Computed values

compound	case	method	remark	effective electron correlation energy, U_eff, of the defect in charge state -1 [eV]
near-interface oxygen interstitial in SiO2/4H-SiC(11-20)	1.0 Å deep in the amorphous SiO2 measured from interface #2, number of Si bonds 2 for charge +2 e and 2 for charge -2 e	TASK	one site in one model; its rebonding leaves an atom further out short of a bond; the same calculation in HSE06 missed its lab check	-1.12